First-principles data

Crystal, Space group, Functional, Remark, E_form [eV per atom]
trigonal AlGaInAs₃, P3m1, GGA-PBEsol, -, -0.29
rhombohedral LaAsO₃, R3m, HSE, doubtful: it includes the strain energy of another functional's geometry, -2.45
orthorhombic ordered In₀.₇₅Al₀.₂₅, Cmmm, PET-MAD-S 1.6 (machine-learned potential), -, 0.14
RbNaS, P-6m2, MS2, -, -1.08
triclinic Sn₂PtPdS₈, P-1, r²SCAN+rVV10, doubtful: it includes the strain energy of another functional's geometry, -0.52
hexagonal GaHf₂N, P6₃/mmc, r²SCAN, -, -1.22
tetragonal Al₄Ge, I4/m, r²SCAN, -, 0.12
tetragonal Cu₂LaGeSi, I4mm, AM05, -, -0.62
trigonal In₆N₂P₃As, P3m1, HSE, -, -0.01
orthorhombic GaCu₄Y, Cmmm, r²SCAN+SOC, -, -0.33
orthorhombic ZnRh₂Hf, Pmmm, r²SCAN, -, -0.85
ScIrCoGa, F-43m, r²SCAN, -, -0.63
Ta4MoW, Cmmm, PET-OMat-S (machine-learned potential), -, -0.05
orthorhombic Ag₂YLa, Amm2, SevenNet-0 (machine-learned potential), -, -0.30
tetragonal FeLiI₄, I-4, GGA-PBEsol, -, -0.67
monoclinic Cu₂SiTeS₂, Cc, PET-OMat-S (machine-learned potential), -, -0.26